Computed values

Compound  System  Method  Remark  Average static dielectric constant  Static relative permittivity along the a axis  εb(0)  Static dielectric tensor component εcc
perovskite-type BaTiO3 in which hafnium replaces 1 of the titanium atoms in 8 formula units  zero-stress R3m structure, apc ≤ bpc ≤ cpc, single domain, fixed strain, T = 0 K  DFT-LDA  the same calculation in r2SCAN+rVV10 missed its lab check; the cell is polar, so this may be a frozen ferroelectric's response  57.4  57.4  57.4  57.4